Computed values

Compound	System	Method	Remark	XPS chemical shift of Zn 2p3/2 from the substrate component [eV]
wurtzite ZnO(10-10) face after fluorination to 11.9 F atoms per nm²	surface Zn atom (bonded to 2 F and O, and to Cl of the adsorbate; 0.1 Å below the adsorbate-free surface's top heavy atom; one of 2 alike) beside reacted SiHCl3 (split into Cl2HSi (on O) and Cl (on Zn)), adsorbed at an areal density of 0.75/nm²	HSE06 ΔSCF on r2SCAN+rVV10 geometries	its lab check passed, but had no case like this; the surface is metastable, as it has a lower form; other products may be lower	0.86